Calculated properties

At the r²SCAN level, TaTiSi (P31m) shows a lattice constant a of 6.767 Å and a lattice constant c of 3.549 Å.

According to PET-OMAD-S (machine-learned potential), LiMgCu12Al2 (Imm2) has a transverse speed of sound in a polycrystal of 2.655 km/s and an elastic Debye temperature of 386.1 K.

At the MS0 level, the (001) surface of BaPt4Si4 (I4/m) (9.2 Å film) (remark: doubtful: it includes the strain energy of another functional's geometry) shows a surface energy of 1.16 J/m2.

At the OFR2 level, Ge2SbTe4 (C2/m) shows a computed band gap of 0.00 eV.